Simulation summary

Calculations on Pd2ZrIn (P63/mmc) with r2SCAN yield a mean Bader charge (Pd) of -1.05 e, a mean Bader charge (Zr) of 1.73 e and a mean Bader charge (In) of 0.36 e. With r2SCAN, we obtain for Ca2NiRh4Sb3 (P-4m2) a mean Bader charge (Ca) of 1.44 e, a mean Bader charge (Ni) of 0.01 e, a mean Bader charge (Rh) of -0.78 e and a mean Bader charge (Sb) of 0.08 e.